DFT results

Q: What does r2SCAN+U give for Fe15Ge8O36 [P-1]?
A: The enthalpy of formation is -1.75 eV/atom.